First-principles data

Within r²SCAN, Fe (space group Im-3m, #229) (pure shear stress on the (123) plane in the [-1-11] direction) (remark: functionals differ widely for this metal) is found to have a true shear stress τ at γ = 18.8% of 4.63 GPa, a true shear stress τ at γ = 21% of 4.52 GPa and a true shear stress τ at γ = 24.5% of 3.90 GPa.
Re (space group P63/mmc) (in shear on (0001) along [2-1-10], other stresses relaxed) was studied in r²SCAN (remark: in r2SCAN the structure is unstable, or nearly so, even before it's strained), where its true shear stress τ at γ = 14% equals 16.8 GPa and its true shear stress τ at γ = 17.5% equals 15.4 GPa.